1. FeCo4Ga (01-11) surface [P3m1]: DFT (r2SCAN) E_surf 2.3 J/m2
2. Rb6Au2Se (10-11) surface [R-3m]: r2SCAN+rVV10 (remark: perhaps lowered by a distortion) E_surf 0.2 J/m2